Computed values

Within HSE06, Pb$_3$Te$_2$Br$_2$ (P$\bar{1}$, no. 2) is found to have a calculated energy gap of 1.64 eV.
A $\mathrm{Se_{S}}$ center in a sheet of ordered InTe$_{0.5}$S$_{0.5}$ (on 1 of 9 sublattice sites) was studied in N12 (remark: doubtful), where its E$_{vac}$ − E$_{CBM}$ equals 4.48 eV.